Computed values

[r2SCAN with semicore states] a-InGaZnO₄ (cooling rate 3 K/ps), O atom (bonded to 1 In, 2 Ga and 1 Zn at 1.89 to 2.17 Å), no defects, quench #6 (remark: such values missed their lab check; a learned potential made the glass): nuclear quadrupole coupling constant C_Q of ¹⁷O = 2.99 MHz
[HSE06 on r2SCAN geometries] non-crystalline In-Zn oxide of metal composition In:Zn = 5:1, O atom (bonded to 4 In; 2.97 Å from the defect) at an O vacancy holding one H (charge +1; as H on metal; the missing O was bonded to 3 In; nearest metals In at 1.9 Å, In at 2.0 Å, In at 2.1 Å, In at 3.6 Å and In at 3.7 Å) (remark: such values missed their lab check; a learned potential made the glass): nuclear quadrupole coupling constant C_Q of ¹⁷O = 2.59 MHz
[HSE06 on r2SCAN geometries] amorphous 3:2:1 indium-gallium-zinc oxide, O atom (bonded to 2 In and 1 Ga; 2.99 Å from the defect) at interstitial H (charge -1; as a hydroxyl; nearest metals Ga at 2.3 Å, In at 2.5 Å, Ga at 2.5 Å, In at 2.6 Å and In at 2.9 Å) (remark: such values missed their lab check; a learned potential made the glass; metals trap two of the electrons, and in HSE06 such forms are almost never as stable as charge +1; includes a lasting rearrangement of the glass): nuclear quadrupole coupling constant C_Q of ¹⁷O = 2.77 MHz
[r2SCAN with semicore states] non-crystalline In-Zn oxide of metal composition In:Zn = 1:2, O atom (bonded to 2 In and 2 Zn at 2.03 to 2.24 Å), no defects, quench #5 (remark: such values missed their lab check; a learned potential made the glass): nuclear quadrupole coupling constant C_Q of ¹⁷O = 4.14 MHz
[HSE06 on r2SCAN geometries] amorphous 5:1:6 indium-gallium-zinc oxide, O atom (bonded to 1 In, 1 Ga and 2 Zn; 2.47 Å from the defect) at an O vacancy with one H 2.7 Å away (charge -1; as H on metal; the missing O was bonded to 2 In and 2 Zn; the metals nearest to the vacant site are In at 1.7 Å, Zn at 1.9 Å, In at 2.0 Å, Zn at 2.7 Å and Ga at 3.6 Å) (remark: such values missed their lab check; a learned potential made the glass; it may ionize in a larger cell; metals trap two of the electrons, and in HSE06 such forms are almost never as stable as charge +1): nuclear quadrupole coupling constant C_Q of ¹⁷O = 1.47 MHz
[HSE06 on r2SCAN geometries] amorphous In-Ga oxide (In:Ga = 1:2), O atom (bonded to 2 In and 1 Ga; 3.30 Å from the defect) at an O vacancy (charge +2; the missing O was bonded to 1 In and 2 Ga; nearest metals Ga at 2.0 Å, Ga at 2.3 Å, In at 2.5 Å, Ga at 2.9 Å and Ga at 3.1 Å) (remark: such values missed their lab check; a learned potential made the glass): nuclear quadrupole coupling constant C_Q of ¹⁷O = 4.48 MHz
[r2SCAN] non-crystalline In-Ga oxide of metal composition In:Ga = 1:5, O atom (bonded to 3 Ga; 3.68 Å from the defect) at interstitial H (charge -1; as a hydroxyl; nearest metals Ga at 2.3 Å, Ga at 2.6 Å, In at 2.7 Å, Ga at 2.8 Å and Ga at 3.1 Å) (remark: such values missed their lab check; a learned potential made the glass; metals trap two of the electrons, and in HSE06 such forms are almost never as stable as charge +1): nuclear quadrupole coupling constant C_Q of ¹⁷O = 5.14 MHz, EFG asymmetry parameter η = 0.74
[LAK on r2SCAN geometries] non-crystalline Ga-Zn oxide of metal composition Ga:Zn = 5:1, O atom (bonded to 2 Ga and 1 Zn at 1.80 to 2.15 Å), no defects, quench #6 (remark: such values missed their lab check; a learned potential made the glass): nuclear quadrupole coupling constant C_Q of ¹⁷O = 5.43 MHz
[LAK on r2SCAN geometries] amorphous 2:3:1 indium-gallium-zinc oxide, O atom (bonded to 2 Ga and 1 Zn at 1.84 to 2.14 Å), no defects, quench #4 (remark: such values missed their lab check; a learned potential made the glass): nuclear quadrupole coupling constant C_Q of ¹⁷O = 3.50 MHz
[r2SCAN] amorphous 1:4:1 indium-gallium-zinc oxide, O atom (bonded to 2 Ga and 2 Zn; 3.49 Å from the defect) at an O vacancy with one H 3.1 Å away (charge -1; as H on metal; the missing O was bonded to 3 Ga; the metals nearest to the vacant site are Ga at 1.6 Å, Ga at 2.3 Å, Ga at 2.6 Å, Ga at 3.0 Å and Zn at 3.2 Å) (remark: such values missed their lab check; a learned potential made the glass; it may ionize in a larger cell; metals trap two of the electrons, and in HSE06 such forms are almost never as stable as charge +1; includes a lasting rearrangement of the glass): nuclear quadrupole coupling constant C_Q of ¹⁷O = 2.66 MHz, EFG asymmetry parameter η = 0.42
[r2SCAN] non-crystalline Ga-Zn oxide of metal composition Ga:Zn = 2:1, O atom (bonded to 2 Ga and 1 Zn; 3.51 Å from the defect) at interstitial H (charge +1; as a hydroxyl; nearest metals Ga at 2.4 Å, Zn at 2.5 Å, Zn at 2.6 Å, Ga at 2.8 Å and Ga at 3.1 Å) (remark: such values missed their lab check; a learned potential made the glass): nuclear quadrupole coupling constant C_Q of ¹⁷O = 5.03 MHz, EFG asymmetry parameter η = 0.31
[r2SCAN] amorphous 10:1:1 indium-gallium-zinc oxide, O atom (bonded to 3 In; 3.32 Å from the defect) at an O vacancy (charge +2; the missing O was bonded to 2 In and 1 Zn; nearest metals Zn at 1.9 Å, In at 2.2 Å, In at 2.3 Å, In at 3.2 Å and In at 3.5 Å) (remark: such values missed their lab check; a learned potential made the glass): nuclear quadrupole coupling constant C_Q of ¹⁷O = 2.84 MHz, EFG asymmetry parameter η = 0.68
[HSE06 on r2SCAN geometries] non-crystalline Ga-Zn oxide of metal composition Ga:Zn = 1:2, O atom (bonded to 2 Ga and 2 Zn; 3.69 Å from the defect) at an O vacancy holding one H (charge -1; as H on metal; the missing O was bonded to 1 Ga and 2 Zn; nearest metals Zn at 1.4 Å, Ga at 1.6 Å, Zn at 2.3 Å, Zn at 3.2 Å and Zn at 3.3 Å) (remark: such values missed their lab check; a learned potential made the glass; metals trap two of the electrons, and in HSE06 such forms are almost never as stable as charge +1): nuclear quadrupole coupling constant C_Q of ¹⁷O = 2.32 MHz
[r2SCAN with semicore states] non-crystalline In-Zn oxide of metal composition In:Zn = 1:5, O atom (bonded to 3 In and 1 Zn at 1.96 to 2.44 Å), no defects, quench #5 (remark: such values missed their lab check; a learned potential made the glass): nuclear quadrupole coupling constant C_Q of ¹⁷O = 2.67 MHz
[HSE06 on r2SCAN geometries] non-crystalline In-Ga oxide of metal composition In:Ga = 2:1, O atom (bonded to 3 In and 1 Ga; to 2 In and 1 Ga without the defect; 3.13 Å from the defect) at an O vacancy (charge 0; the missing O was bonded to 1 In and 2 Ga; nearest metals In at 1.5 Å, Ga at 1.9 Å, In at 3.2 Å, Ga at 3.2 Å and Ga at 3.4 Å) (remark: such values missed their lab check; a learned potential made the glass; includes a lasting rearrangement of the glass): nuclear quadrupole coupling constant C_Q of ¹⁷O = 2.57 MHz
[HSE06 on r2SCAN geometries] non-crystalline In-Ga oxide of metal composition In:Ga = 1:1, O atom (bonded to 3 In and 1 Ga; 3.98 Å from the defect) at interstitial H (charge +1; as a hydroxyl; nearest metals Ga at 2.5 Å, In at 2.7 Å, In at 2.7 Å, Ga at 2.8 Å and In at 3.1 Å) (remark: such values missed their lab check; a learned potential made the glass): nuclear quadrupole coupling constant C_Q of ¹⁷O = 1.72 MHz
[r2SCAN with semicore states] amorphous 1:3:6 indium-gallium-zinc oxide, O atom (bonded to 1 In and 2 Zn at 1.84 to 2.13 Å), no defects, quench #8 (remark: such values missed their lab check; a learned potential made the glass): nuclear quadrupole coupling constant C_Q of ¹⁷O = 5.72 MHz
[LAK on r2SCAN geometries] amorphous Ga₂O₃, O atom (bonded to 4 Ga at 1.91 to 2.23 Å), no defects, quench #8 (remark: such values missed their lab check; a learned potential made the glass): nuclear quadrupole coupling constant C_Q of ¹⁷O = 2.12 MHz
[HSE06 on r2SCAN geometries] amorphous In-Zn oxide (In:Zn = 2:1), O atom (bonded to 3 In; 3.58 Å from the defect) at an O vacancy (charge 0; the missing O was bonded to 4 In; nearest metals In at 1.7 Å, In at 2.4 Å, In at 2.5 Å, In at 2.8 Å and Zn at 3.7 Å) (remark: such values missed their lab check; a learned potential made the glass; includes a lasting rearrangement of the glass): nuclear quadrupole coupling constant C_Q of ¹⁷O = 6.44 MHz
[r2SCAN] non-crystalline Ga-Zn oxide of metal composition Ga:Zn = 1:5, O atom (bonded to 1 Ga and 3 Zn; 2.82 Å from the defect) at an O vacancy (charge 0; the missing O was bonded to 2 Ga and 1 Zn; nearest metals Ga at 1.5 Å, Ga at 1.5 Å, Zn at 2.1 Å, Zn at 3.0 Å and Zn at 3.4 Å) (remark: such values missed their lab check; a learned potential made the glass): nuclear quadrupole coupling constant C_Q of ¹⁷O = -3.15 MHz, EFG asymmetry parameter η = 0.51
[HSE06 on r2SCAN geometries] non-crystalline Ga-Zn oxide of metal composition Ga:Zn = 1:1, O atom (bonded to 1 Ga and 3 Zn; 3.77 Å from the defect) at interstitial H (charge -1; as a hydroxyl; nearest metals Ga at 2.4 Å, Zn at 2.5 Å, Zn at 2.5 Å, Ga at 2.8 Å and Ga at 3.0 Å) (remark: such values missed their lab check; a learned potential made the glass; metals trap two of the electrons): nuclear quadrupole coupling constant C_Q of ¹⁷O = -1.73 MHz
[r2SCAN with semicore states] amorphous In₂O₃, O atom (bonded to 3 In at 2.00 to 2.11 Å), no defects, quench #7 (remark: such values missed their lab check; a learned potential made the glass): nuclear quadrupole coupling constant C_Q of ¹⁷O = 5.22 MHz
[LAK on r2SCAN geometries] non-crystalline In-Ga oxide of metal composition In:Ga = 3:1, O atom (bonded to 2 In and 1 Ga; 3.19 Å from the defect) at an O vacancy (charge +2; the missing O was bonded to 3 In; nearest metals In at 2.2 Å, In at 2.3 Å, In at 2.4 Å, Ga at 3.6 Å and Ga at 3.8 Å) (remark: such values missed their lab check; a learned potential made the glass; includes a lasting rearrangement of the glass): nuclear quadrupole coupling constant C_Q of ¹⁷O = 4.44 MHz
[r2SCAN with semicore states] amorphous 2:1:3 indium-gallium-zinc oxide, O atom (bonded to 3 In at 2.04 to 2.18 Å), no defects, quench #3 (remark: such values missed their lab check; a learned potential made the glass): nuclear quadrupole coupling constant C_Q of ¹⁷O = 5.09 MHz
[r2SCAN] amorphous 1:2:1 indium-gallium-zinc oxide, O atom (bonded to 1 In, 1 Ga and 1 Zn; 2.66 Å from the defect) at interstitial H (charge +1; as a hydroxyl; nearest metals Ga at 2.4 Å, Zn at 2.6 Å, Ga at 2.7 Å, Ga at 3.3 Å and In at 3.4 Å) (remark: such values missed their lab check; a learned potential made the glass): nuclear quadrupole coupling constant C_Q of ¹⁷O = 5.94 MHz, EFG asymmetry parameter η = 0.57
[LAK on r2SCAN geometries] amorphous 5:1:3 indium-gallium-zinc oxide, O atom (bonded to 4 In; 2.56 Å from the defect) at an O vacancy holding one H (charge -1; as H on metal; the missing O was bonded to 3 In and 1 Zn; nearest metals In at 1.6 Å, In at 2.0 Å, Zn at 2.1 Å, In at 2.7 Å and In at 3.4 Å) (remark: such values missed their lab check; a learned potential made the glass; it may ionize in a larger cell; metals trap two of the electrons, and in HSE06 such forms are almost never as stable as charge +1): nuclear quadrupole coupling constant C_Q of ¹⁷O = -0.62 MHz
[LAK on r2SCAN geometries] non-crystalline In-Zn oxide of metal composition In:Zn = 1:3, O atom (bonded to 1 In and 3 Zn at 1.98 to 2.16 Å), no defects, quench #5 (remark: such values missed their lab check; a learned potential made the glass): nuclear quadrupole coupling constant C_Q of ¹⁷O = -1.89 MHz
[HSE06 on r2SCAN geometries] amorphous 1:1:2 indium-gallium-zinc oxide, O atom (bonded to 1 In and 2 Zn; to 2 In and 1 Zn without the defect; 3.78 Å from the defect) at interstitial H (charge +1; as a hydroxyl; nearest metals Zn at 2.4 Å, Zn at 2.4 Å, Zn at 2.5 Å, In at 2.7 Å and Zn at 2.8 Å) (remark: such values missed their lab check; a learned potential made the glass; includes a lasting rearrangement of the glass): nuclear quadrupole coupling constant C_Q of ¹⁷O = 4.56 MHz
[r2SCAN] non-crystalline In-Zn oxide of metal composition In:Zn = 1:1, O atom (neighbours Zn at 1.95 Å (which has 4 O), In at 2.07 Å (5 O), In at 2.13 Å (5 O); 3.56 Å from the defect) at an O vacancy (charge 0; the missing O was bonded to 1 In and 3 Zn; nearest metals In at 1.5 Å, Zn at 1.9 Å, Zn at 2.2 Å, Zn at 2.9 Å and Zn at 3.3 Å) (remark: such values missed their lab check; a learned potential made the glass): nuclear quadrupole coupling constant C_Q of ¹⁷O = 5.20 MHz, EFG asymmetry parameter η = 0.63